{"compound": "Ag5Sb2Ni3O10", "space_group": "P-1", "method": "r²SCAN", "magnetic moment [μB/atom]": 0.13}
{"compound": "PbSi3C3Sn", "space_group": "P3m1", "system": "-1.6% biaxial strain in the (0001) plane", "method": "r²SCAN", "remark": "doubtful: the k-mesh, or the interpolation on it, may be too coarse", "DOS within ~0.2 eV of E_F [states/eV per atom]": 0.164}
{"compound": "PbCdSSe", "space_group": "R3m", "method": "GGA-PBE", "directionally averaged hole effective mass (harmonic mean) [m_e]": 0.490}
{"compound": "Ba-I", "method": "PET-OMAD-S (machine-learned potential)", "longitudinal wave velocity of the polycrystalline aggregate [km/s]": 1.910, "transverse elastic wave velocity in the polycrystal [km/s]": 1.170, "Debye temperature Θ_D from the average sound velocity [K]": 99.20, "measured": "longitudinal speed of sound 2.08 km/s (bcc, 293 K), transverse speed of sound 1160 m/s, or 1.16 km/s (295 K), Debye temperature 110 K (low temperature)"}
{"compound": "ordered Ge1.5Si1.5N4", "space_group": "P-6", "method": "GGA-PBE", "remark": "without LO-TO splitting", "highest-frequency Γ mode without LO–TO splitting [cm⁻¹]": 959}
{"compound": "MoReTe4", "space_group": "P-6m2", "method": "r²SCAN+rVV10", "magnetic moment [μB/atom]": 0.16}
{"compound": "Co2NiSi6", "space_group": "I4/mmm", "system": "(100)-plane biaxial strain: +2%", "method": "optB88-vdW", "theoretical energy band gap [eV]": 0.00}
{"compound": "InAlGaP3", "space_group": "Cm", "method": "DFT-LDA", "conduction-band effective mass [m_e]": 0.22}